Simulation summary

antifluorite K2O (No. 225), -1.6% uniaxial strain along [111]
functional: PET-OMAD-S (machine-learned potential)
remark: without LO-TO splitting
ω_max(Γ): 207 cm^-1